DFT results

compound  symmetry  case  functional  result
CsSbSe2  C2/c  Sn_Sb  derived from HSE06, and from the study of a defect (r2SCAN, against HSE06's band edges, with one trapped carrier's self-interaction removed)  ΔE between dopant acceptor level EA and nearest band edge 1.23 eV
Ga10Se13  R3  -  HSE06  calculated direct gap Eg^dir 2.44 eV; calculated band gap with SOC 2.37 eV